Compound  Space group  Case  Functional  Remark  Result
surface reaction Al(N(CH3)2)Cl(ads) → Al(N(CH3)2)(ads) + Cl(ads) on Al3Ti(110) with Al termination  -  -  harmonic transition-state theory on r2SCAN+rVV10//rev-vdW-DF2  the same calculation in rev-vdW-DF2 missed its lab check on barriers  log10(kf/s⁻¹) at 200 °C 2.4; log10(kf/s⁻¹) at 300 °C 4.2; log10(kf/s⁻¹) at 400 °C 5.4; log10 of the backward rate constant in site⁻¹ s⁻¹ at 300 °C and unit coverages 12.6
Cl:Si0.5Ge0.5(100)-2×1 with one terminal Cl on each of the two atoms of every dimer  -  one impact of a neutral 25 eV Ar atom, incident along the normal, aimed at a point 0.1 Å from the middle of the widest gap between the top atoms, on a line that passes 1.85 Å from Ge 1.2 Å below the top and 0.23 Å from Ge 2.5 Å below the top, slab at 0 K, at the moment of the greatest force on the projectile  r2SCAN+rVV10 on r2SCAN geometries  not checked against measurements; one trajectory, not a mean  system potential energy measured from that of the unperturbed target and the free projectile 17.47 eV
reaction Ir(Cp)* + O* → Ir(cyclo[CCHCHCHCH])* + OH* on Ir(211)  -  -  harmonic transition-state theory on RPBE//rev-vdW-DF2  -  log10 of the site-normalized forward rate constant in s⁻¹ at unit coverages, 200 °C 0.7; log10 of the site-normalized forward rate constant in s⁻¹ at unit coverages, 300 °C 2.9; log10 of the site-normalized forward rate constant in s⁻¹ at unit coverages, 400 °C 4.4; log10 of the backward rate constant in site⁻¹ s⁻¹ at 300 °C and unit coverages 5.5
the gas-phase dissociation Si(OMe)2(OtBu) → Si(OMe)2 + OtBu  -  -  ωB97M-V//ωB97X-D3(BJ)  not checked against measurements  BDE(0 K) 2.71 eV
Al5Mo  #167  Mo_Al–V_Al defect complex  RPBE  not checked against measurements  binding energy of the complex (Al vacancy and Mo on Al's site, positive = bound) 0.02 eV
Ti72Si18N10 as a non-crystalline solid  -  melted and then quenched  PBEsol  a learned potential made the glass  closest N···N contact 2.71 angstrom; min. N-to-Si NN distance 3.02 angstrom; min. N-to-Ti NN distance 1.91 angstrom; closest Si···Si contact 2.25 angstrom; min. Si-to-Ti NN distance 2.40 angstrom; closest Ti···Ti contact 2.27 angstrom
O vacancy near the amorphous SiO2/amorphous InGaZnO4 interface  -  at a depth of 3.2 Å in amorphous SiO2 from interface 1, 2-fold coordinated by Si  HSE06  one site in one model; one charge is only metastable; includes a wider rearrangement of the stack; not converged with the cell's size; this method missed its lab check  trap energy ET − EV for the +2/+1 transition, with respect to the a-InGaZnO4 valence band 4.85 eV; trap level (+2/+1) below EC of a-InGaZnO4 -2.22 eV; trap energy ET − EV for the +2/+1 transition, with respect to the a-SiO2 valence band 5.44 eV; trap level (+2/+1) below EC of a-SiO2 2.03 eV; trap energy ET − EV for the +2/0 transition, with respect to the a-InGaZnO4 valence band 2.95 eV; trap level (+2/0) below EC of a-InGaZnO4 -0.33 eV
pristine TiN (100) facet  -  O atom (in CHO2; bonded to C, and to Ti of the surface; one of 2 alike) of reacted HCOOH (split into CHO2 (on Ti) and H (on N)), surface coverage 0.86 nm⁻²  r2SCAN on r2SCAN+rVV10 geometries  other products may be lower  initial-state Bader charge of O (no core hole) -1.25 e; Bader charge on core-ionised O, counting the hole's positive charge -0.77 e; core-hole-induced increase in the adsorbate's Bader electron count (overestimates CT) 0.67
GeSi3  #115  Ag substituting for Si, ordered alloy, Wyckoff 2g, site coordination 2 Si + 2 Ge, d_avg = 2.38 Å  r2SCAN with HSE06 band edges  less sure for a partly filled d or f shell; this method missed its lab check  (0/-1) defect level above the top of the valence band 0.65 eV; (0/-1) defect level below the bottom of the conduction band 0.28 eV
MoSi2  -  step running along the [1-10] direction on the (110) facet, C11b structure, unreconstructed, one layer high, from the vicinal (1 1 -1) surface with terraces 7.8 Å wide, second lowest-energy edge termination in PBEsol at midway chemical potentials, whose least coordinated atom is Si with 5 neighbours, stoichiometric  PBEsol  the same calculation in r2SCAN+rVV10 missed its lab check  ledge formation energy per edge repeat unit 751 meV; step energy per unit length 166.4 meV/Å
Σ41 (540)[001] symmetric tilt grain boundary in bcc W  -  -  RPBE  not checked against measurements  separation work 4.85 J/m²
amorphous Si3N4 with 4.3 NH2 and 4.3 NH per nm²  -  C atom (bonded to 2 H, C and Al; one of 3 alike) of intact adsorbed AlEt3, coverage 0.86 per nm²  r2SCAN+rVV10  one small patch, and a learned potential made the glass; the surface is metastable, as it has a lower form  bond length d(C-H) 1.10 angstrom; r(C-C) 1.53 angstrom; bond length d(C-Al) 2.01 angstrom; z coordinate relative to the highest non-hydrogen atom of the slab without adsorbate 1.4 angstrom
(Mg, Zr)-codoped w-AlN with Mg on 16.7% and Zr on 16.7% of cation sites  -  unstressed single-domain crystal, disorder represented by a single Al32Mg8Zr8N48 quasirandom cell  PBEsol  not checked against measurements  piezoelectric tensor component e33 2.49 C/m2; piezoelectric tensor component e31 -0.72 C/m2; piezoelectric tensor component e15 -0.32 C/m2; thin-film piezoelectric stress constant e31,f (clamped) -2.15 C/m2
CdTe  #216  intrinsic stacking fault (ISF) on (111)  PBEsol on r2SCAN geometries  -  change in electron potential energy across the fault in the direction of the cation face 0.009 eV
N2 adsorbed on hydroxylated wurtzite ZnO(10-10), with 3.0 terminal OH, 3.0 bridging OH and 3.0 H2O per nm²  -  coverage 0.75 per nm², intact  r2SCAN+rVV10  -  adsorption-induced deformation energy of the surface 0.00 eV; adsorbate deformation energy 0.00 eV; interaction energy between the deformed adsorbate and the deformed surface -0.18 eV; nonlocal dispersion contribution to the adsorption energy -0.11 eV; ΔZPE_ads 0.01 eV; largest harmonic wavenumber of the adsorbed species 2423 cm^-1
anatase TiO2  I41/amd  In migration by the interstitial mechanism, path: the lowest for long-range travel, charge +3  PBEsol  not checked against measurements  lowest eigenvalue of the saddle-point elastic dipole tensor relative to the orientation-averaged ground state (positive for lattice expansion) -18.7 eV; intermediate principal component of the activation elastic dipole, saddle point minus orientation-averaged ground state (positive if it expands the crystal) -5.1 eV; largest eigenvalue of ΔPij = Pij(saddle) − ⟨Pij(ground state)⟩ averaged over orientations (positive for lattice expansion) 1.3 eV
Rh  Fm-3m  Cr on Rh's site  RPBE  the same calculation in PBEsol missed its lab check  relaxation volume -1.5 Å³; rate of change of formation energy with (111) in-plane biaxial tensile strain 33 meV/%; slope of defect formation energy vs. axial tensile strain, uniaxial stress in the [100] direction 9 meV/%
P at the Σ5 (210)[001] symmetric tilt boundary in body-centred cubic Mo  -  substitutional at Mo site, 1.13 solute atoms/nm²  r2SCAN + Landauer transport  this method missed its lab check on pure metals' clean boundaries; may not be converged  segregation-induced change in GB specific resistance 0.010 fΩ m²; AR 0.956 fΩ m²; ⟨R⟩, average electron reflection probability 53.7 %; conductance per area from the Landauer formula 0.5613 ×10¹⁵ S/m²
fcc Cu(100) under a thin melt-quenched Al2O3 layer  -  layer of 49 atoms per nm², mean of 2 samples, 102 Å² surface cell  PBEsol + Boltzmann transport  the same calculation in r2SCAN missed its lab check; a learned potential made the layer  non-specularity 1 − p of electron scattering (0 if specular) 0.489; slope of film resistivity versus inverse thickness per surface, thick-film limit 5.61 μΩ cm nm
GaAs  -  Ta substituting for Ga, optimal growth conditions for doping, Ta at -0.93 eV and Ga at -0.57 eV on a chemical-potential scale where the pure elements are 0  r2SCAN with HSE06 band edges  not checked against measurements  energy of formation for net charge +2 with the electron chemical potential at the VBM 1.93 eV; energy of formation for net charge +1 with the electron chemical potential at the VBM 2.11 eV; energy of formation for net charge 0 with the electron chemical potential at the VBM 2.65 eV; energy of formation for net charge -1 with the electron chemical potential at the VBM 4.35 eV; energy of formation for net charge -2 with the electron chemical potential at the VBM 6.28 eV; E_form (EF at midgap) 2.65 eV
amorphous indium gallium zinc oxide (In:Ga:Zn = 5:1:6 in atomic ratio) with interstitial hydrogen  -  charge +1, hydroxyl O bonded to Zn at 2.02 Å and In at 2.13 and 2.52 Å, next O at 1.59 Å from H  r2SCAN  a learned potential made the glass; this method's wavenumbers just missed their lab check  ν_O-H (harmonic) 2754 cm^-1; R_O-H 1.014 angstrom; net atomic charge of H from Bader analysis 0.62 e
gas-phase reaction SiI2(CH3)2 → SiI2CH3 + CH3  -  -  a collision-limit estimate on r2SCAN-D4//PBE0-D3(BJ) with Lindemann falloff  not checked against measurements  upper bound on the rate constant as log10(k/s⁻¹), 300 °C, 100 Pa N2 -11.8
amorphous WO3 with 4.1 OH per nm² (a model of tungsten's native oxide)  -  MoF6 adsorbed, 1.46 nm² cell  r2SCAN+rVV10  one patch of a glass that a learned potential made  closest approach of the molecule's F to any surface H atom 1.83 angstrom; adsorbate net charge from Bader analysis -0.01 e
Pt5AlP  #123  at the r2SCAN equilibrium geometry  r2SCAN + SOC  -  Sharvin conductance per unit area through the (001) plane 0.210 ×10¹⁵ S/m²; Sharvin conductance per unit area through the (100) plane 0.159 ×10¹⁵ S/m²; Sharvin conductance per unit area through the (110) plane 0.161 ×10¹⁵ S/m²; Sharvin conductance per unit area through the (101) plane 0.175 ×10¹⁵ S/m²; Sharvin conductance per unit area through the (111) plane 0.166 ×10¹⁵ S/m²